First-principles data

am-In2O3, O atom (bonded to 3 In; to 4 In without the defect; 2.42 Å from the defect) at an O vacancy holding two H (charge 0; as two H on metals; the missing O was bonded to 4 In; nearest metals In at 1.8 Å, In at 2.4 Å, In at 2.5 Å, In at 3.1 Å and In at 3.7 Å) by LAK on r²SCAN geometries (remark: such values missed their lab check; a learned potential made the glass) → C_Q(¹⁷O) 5.22 MHz
wurtzite AlN with Ca on 12.5% of the cation sites and Ti on 12.5% of the cation sites, stress-free, one quasi-random Al36Ca6Ti6N48 cell, uniform polarization reversal through the layered hexagonal structure by PBEsol (remark: the same calculation in r2SCAN+rVV10 missed its lab check; real films switch at far lower fields) → intrinsic coercive field from max. dE/dP along the path, forward switching 18.4 MV/cm, intrinsic Ec from the steepest slope of the path (backward) 16.5 MV/cm
SiCl4 adsorbed on α-cristobalite SiO2(101) with 4.9 NH2 per nm², coverage 0.61 per nm², intact by HSE06-D3//r²SCAN+rVV10 (remark: not checked against measurements; the surface is metastable, as it has a lower form) → energy of adsorption, negative when adsorption is favorable -0.65 eV
4-layer stack of H-MoTe2 in AbA BcB AbA BcB stacking, sites lettered from the bottom, anions in capitals, doped by two symmetric gates, carriers at 300 K, atoms held fixed by LDA (remark: not checked against measurements) → fraction of the doped electrons in layer 1 from the bottom at n = 0.3×10¹³ cm⁻² 0.17, fraction of the doped electrons in layer 2 from the bottom at n = 0.3×10¹³ cm⁻² 0.29, fraction of the doped electrons in layer 3 from the bottom at n = 0.3×10¹³ cm⁻² 0.39, fraction of the doped electrons in layer 4 from the bottom at n = 0.3×10¹³ cm⁻² 0.14, fraction of the doped electrons in layer 1 from the bottom at n = 1×10¹³ cm⁻² 0.19, fraction of the doped electrons in layer 2 from the bottom at n = 1×10¹³ cm⁻² 0.29
ZrTi2O in Cmmm, r2SCAN structure, axes c < a < b by LAK → Sharvin conductance per unit area through the (111) plane 0.468 ×10¹⁵ S/m²
amorphous oxide with a metal composition of In:Ga:Zn = 1:3:6, Zn atom (neighbours O at 1.98, 2.00 and 2.05 Å; H at 1.62 Å; nearest metal Zn at 3.00 Å; 1.62 Å from the defect) at an O vacancy holding one H (charge -1; as H on metal; the missing O was bonded to 1 Ga and 2 Zn; nearest metals Ga at 1.5 Å, Zn at 1.7 Å, Zn at 1.8 Å, Zn at 2.7 Å and Ga at 3.3 Å) by HSE06 ΔSCF on r²SCAN geometries (remark: not checked against measurements; a learned potential made the glass; metals trap two of the electrons, and in HSE06 such forms are almost never as stable as charge +1; without the cell's charged background, about 0.2 eV higher per unit of positive charge) → Zn 2p XPS binding energy shift vs. the mean over Zn atoms in the defect-free film -0.03 eV
hexagonal La2O3 in P-3m1, Zn migration by the interstitial mechanism, path: the lowest for long-range travel within one plane, charge 0 by r2SCAN (remark: not checked against measurements) → migration energy Em at ΔV/V0 = -1.5% (hydrostatic) 1.267 eV, migration energy Em at ΔV/V0 = +1.5% (hydrostatic) 0.765 eV, Em at +2% biaxial (001) in-plane strain 1.258 eV, diffusion barrier for the most favourable orientation under uniaxial [100] loading, strain -1% 0.905 eV, diffusion barrier for the most favourable orientation under uniaxial [100] loading, strain +1% 0.979 eV
hydroxylated α-Al2O3(0001) surface with 15.3 bridging OH groups per nm², Zr atom (bonded to 4 F, and to 3 O of the surface) of intact adsorbed ZrF4, coverage 0.73 per nm² by HSE06 ΔSCF on r²SCAN+rVV10 geometries (remark: its lab check passed, but had no case like this; its calibration, in a metal, may not carry over; less sure for a transition metal in a compound) → zirconium 3d5/2 ionisation energy referred to the adsorbate-free surface's vacuum level after calibration against a single measured line 186.55 eV
thermal atomic layer deposition of Mo on the (321) face of molybdenum from dicarbonyl(η5-cyclopentadienyl)nitrosylmolybdenum and then HCOOH, doses: 10 Pa for 2 s then 100 Pa for 10 s, with 5 s purges by a mean-field microkinetic model on optB88-vdW//rev-vdW-DF2 (worse than guessing on published processes) (remark: this model missed its lab check; every site acts as a step edge in the model; the model has no sink for the precursor's carbon, so any that stays limits growth; saturation is unsure, as dense layers rebuild the surface; no growth of Mo, with solid C favoured; that may be false, as this functional puts deposition too far uphill) → net growth per cycle (GPC) of Mo at 200 °C 0.00 atoms/nm², net growth per cycle (GPC) of Mo at 300 °C 0.00 atoms/nm²
HI/HfSi(210) adsorption system (Si-terminated surface, crystal axes chosen so that b < c < a) by optB88-vdW//rev-vdW-DF2 (remark: the same calculation in rev-vdW-DF2 missed its lab check) → Ead (negative = bound) -0.76 eV
gas-phase reaction BH2OCH(CH2N(CH3)2)(CH3) → BH2OCHCH2N(CH3)2 + CH3 by r²SCAN+rVV10//PBE0-D3(BJ) (remark: not checked against measurements) → reaction enthalpy ΔrH at T = 298 K 312.4 kJ/mol
O-site N dopant in a-InGaZnO4 (270 K/ps quench), at an O site originally bonded to Ga at 1.82 Å, In at 2.14 Å, In at 2.32 Å by HISS (remark: a learned potential made the glass; not checked against measurements, and a related check on crystals missed; one site in one model) → transition level (+/-) below Ec 1.02 eV, transition level (+/-) above Ev 2.34 eV
gas-phase electron-impact dissociative ionization CHCl + e⁻ → Cl⁺ + CH + 2e⁻ by PBE0-D3(BJ)//ωB97X-D3(BJ) (remark: a ground state's spin is unsure) → thermochemical onset at 0 K 17.09 eV
zirconium nitride (ZrN) in Fm-3m, in shear on (001) along [110], other stresses relaxed by RPBE (remark: not checked against measurements) → engineering shear strain γ at the ideal shear strength 28 %
H-elimination step cyclo[C(C)CCHCHCHCH]* → cyclo[C(C)CCCHCHCH]* + H* on an Ru(10-15) slab by rev-vdW-DF2 (remark: this method missed its lab check) → activation energy from the adsorbed reactant 1.16 eV
wurtzite-structure AlN containing 6.25 at.% zinc and 2.08 at.% molybdenum relative to total cations, stress-free, one quasi-random Al44Zn3MoN48 cell, lowest unconstrained path found for polarization reversal in 48 formula units by LDA (remark: not checked against measurements) → ferroelectric switching barrier 83.4 meV per formula unit
the gas-phase reaction MnI3 → MnI2 + I by r²SCAN-D4//PBE0-D3(BJ) → bond-breaking enthalpy at 298 K 103.7 kJ/mol
gaseous WCpH2, name: (cyclopentadienyl)dihydridotungsten by ωB97M-V//ωB97X-D3(BJ) (remark: not checked against measurements; a ground state's spin is unsure) → vertical ionization potential 7.41 eV, ionization energy (adiabatic) 6.87 eV, electron affinity at the fixed neutral geometry 0.82 eV, electron affinity E(optimized neutral) − E(optimized anion) 0.81 eV
elementary step *SiCl2N(C(CH3)(NCH(CH3)2))(CH(CH3)2) → *SiClN(C(CH3)(NCH(CH3)2))(CH(CH3)2) + *Cl on the Ni/Si termination of NiSi(111) by r²SCAN+rVV10//rev-vdW-DF2 (remark: the same calculation in rev-vdW-DF2 missed its lab check; the barrier may be too low, as DFT didn't follow the whole path) → activation energy from the adsorbed reactant 0.25 eV
gas-phase dissociation IrCp2⁺ → IrCp + Cp⁺ by ωB97M-V//ωB97X-D3(BJ) (remark: not checked against measurements) → dissociation energy at 0 K 8.84 eV
magnesium-doped P6₃mc GaN with 2.08% substitution on the gallium sublattice (9.2×10²⁰ dopant atoms/cm³), periodic array of neutral dopants, at the undoped r2SCAN lattice, no spin-orbit coupling by TASK on r²SCAN geometries (remark: not checked against measurements) → M_rms·V_cell for dopant scattering of holes (q = 0.61 Å⁻¹, states 0.17 eV from Ev) 31 eV Å³
anatase TiO2/SiO2 (001) superlattice, 2 and 2 cation planes in turn, stress-free, space group P21/m, the ideal anatase cell's axes a ≤ b by PBEsol (remark: not checked against measurements) → cell parameter a 3.535 angstrom, lattice constant b 3.597 angstrom, cell parameter along the c axis 9.344 angstrom, cell volume divided by the number of formula units 29.62 Å³, maximum angular distortion of the unit cell from 90° 4.2 deg
monoclinic HfO2 in P21/c, W on Hf's site next to interstitial H, charge -1, C1 symmetry, local vibrational mode: the highest of 2, mainly a stretch of W-H by r2SCAN → mode frequency (harmonic) 2199 cm⁻¹, harmonic frequency with the defect's H replaced by D 1561 cm⁻¹
formation of the CF2Cl⁺/H⁻ ion pair in electron collisions with free CHF2Cl molecules by B2GP-PLYP-D3(BJ)//ωB97X-D3(BJ) (remark: not checked against measurements) → thermochemical onset at 0 K 12.21 eV
beta-Ga2O3 in C2/m, Cu on Ga's site, on the Ga site with 6 O neighbours at a mean 2.00 Å, net spin 3 μB at charge +1 and 2 μB at charge 0 by HISS (remark: such values missed their lab check) → reorganization energy in charge state +1, from the optimized geometry of charge state 0 1.10 eV, Huang–Rhys factor in charge state +1, starting from the geometry of charge state 0 28, effective phonon energy ħΩ in charge state +1, along the +1/0 configuration coordinate 33 meV, reorganization energy in charge state 0, from the optimized geometry of charge state +1 1.32 eV, Huang–Rhys factor in charge state 0, starting from the geometry of charge state +1 30, effective phonon energy ħΩ in charge state 0, along the +1/0 configuration coordinate 38 meV
amorphous oxide with a metal composition of In:Ga:Zn = 2:2:1, H atom (of a hydroxyl; nearest O at 0.977 and 1.77 Å; its O has Zn at 1.99 Å (which has 4 O), Ga at 2.05 Å (5 O), In at 2.24 Å (4 O)) at interstitial H (charge -1; as a hydroxyl; nearest metals Ga at 2.3 Å, In at 2.4 Å, In at 2.4 Å, Zn at 2.5 Å and Ga at 2.5 Å) by LAK on r²SCAN geometries (remark: such values missed their lab check, which had only other elements; a learned potential made the glass; it may ionize in a larger cell; metals trap two of the electrons, and in HSE06 such forms are almost never as stable as charge +1) → NQCC C_Q for ²H 0.236 MHz, ηQ 0.05
half-Heusler MgPdSb in F-43m, r2SCAN structure by r2SCAN → ⟨vF⟩ 9.18 ×10⁵ m/s
isolated neutral Pd–Sb atom pair, lowest electronic state found, relative to the separate atoms by scalar-relativistic ωB97M-V (remark: not checked against measurements) → pair potential V(r) at r = 0.8 Å 653.3 eV, pair potential V(r) at r = 0.9 Å 410.8 eV, pair potential V(r) at r = 1 Å 265.0 eV, pair potential V(r) at r = 1.1 Å 172.9 eV, pair potential V(r) at r = 1.2 Å 111.5 eV, pair potential V(r) at r = 1.3 Å 70.97 eV
otherwise H-covered Si(001)-2×1, band of the Ge-H stretch of GeH bonded to Ge and two Si (one mode per cell) at the reacting site after the step GeH4(g) → GeH3* + H* (at the two atoms of one dimer (bare Ge and bare Ge)), 2.4 nm² cell by rev-vdW-DF2 (remark: the product may have lower forms) → ⟨d⟩ of the stretching bonds 1.554 angstrom
Ta2N in P-31m, Cl trapped at a vacancy of N, the lowest of the inequivalent N sites, Cl next to 6 Ta by r2SCAN (remark: not checked against measurements; the lowest interstitial has a host atom off its site, which may take a high barrier to reach) → binding energy Eb between the vacancy and the Cl interstitial (zero-point vibrations omitted, positive if binding is favourable) 2.49 eV, Eb of interstitial Cl to the vacancy (with ZPE, Eb > 0 for attraction) 2.48 eV
O vacancy in amorphous Ga–Zn–O with a cation ratio Ga:Zn of 1:1, 162-atom sample no. 8 by r2SCAN (remark: a learned potential made the glass; not checked against measurements) → site-averaged energy over all O sites above the lowest-energy form found, q = +2, locally relaxed 2.37 eV, σ(E) across all O sites, charge state +2, local relaxation only 0.93 eV
aqueous Si–O scission in a Si(OSiH3)F2-OSiH3 cluster used to model SiO2 (H2O as the attacking species, ethylenediamine as the promoter), 3 further explicit waters, etchant at 1 mol/L, an alternative to the lowest path found, associative path by r²SCAN-D4/SMD//B3LYP-D4 (remark: this method missed its lab check) → effective activation Gibbs energy at 25 °C (maximum rise above the lowest preceding minimum, reactants included) 43.0 kJ/mol